compound & symmetry & system & method & remark & result \\
\hline
Rb2Pt3S4 & Fmmm, #69 & H interstitial defect (H_i) & r2SCAN+rVV10 with HSE06 band edges & - & emission width at 300 K (hole capture at charge 0) 0.36 eV \\
LiCaGaN2 & P21/c & (010) surface, ending in CaGaN over LiN & DFT (r2SCAN) & - & surface energy 1.45 J/m² \\
(112) SrSi2O5 surface & Cmce, #64 & a half-occupied layer of O termination above SiO2, from the bulk band edges & hybrid DFT (HSE06) & - & electron affinity 1.19 eV \\
wurtzite MgSe & P63mc & interstitial Se, in the growth that favours it most & r2SCAN+rVV10 with HSE06 band edges & - & formation energy with Fermi level at valence band top (charge +3) 0.93 eV; formation energy with Fermi level at valence band top (charge +2) 0.41 eV; formation energy with Fermi level at valence band top (charge +1) 0.84 eV; formation energy with Fermi level at valence band top (charge 0) 1.51 eV; formation energy with Fermi level at valence band top (charge -2) 6.92 eV \\
(110) AgCd2AlTe4 surface & I-42m, #121 & AgAlTe2 termination above Te, from the bulk band edges & r2SCAN+rVV10 & - & ionization potential 5.45 eV \\
m-LaVO4 & - & Zr at the La position (Zr_La) & r2SCAN with HSE06 band edges & further charges may be stable & transition level above valence band (+1/0) 3.93 eV; transition level below conduction band (+1/0) 1.22 eV \\
(01-1) Ca4HfN4 surface & P-1, #2 & Ca termination above N & DFT (r2SCAN) & - & outer atoms move out from slab middle (Ca) -0.02 Å \\
(111) full-Heusler Ru2TiGe surface & - & a half-occupied layer of Ti termination above Ru & DFT (r2SCAN) & - & outer atoms move out from slab middle (Ti) -0.23 Å \\
Cd2BeO3 & Cmc21 & (110) surface, ending in O over Cd, from the bulk band edges & hybrid DFT (HSE06) & - & ionization potential 6.13 eV \\
YSc3O6 & Ia-3 & O vacancy & DD-RSH-CAM & further charges may be stable & emission width at 300 K (hole capture at charge +1) 0.70 eV \\
Ba0.75Sr0.25MoO4 & I41/a & random alloy & hybrid DFT (HSE06) & - & calculated band gap with spin-orbit coupling 5.49 eV; calculated gap bowing 0.04 eV \\
Bi2GeS4 & Pnma, #62 & - & r2SCAN+rVV10 & - & calculated band gap 1.07 eV \\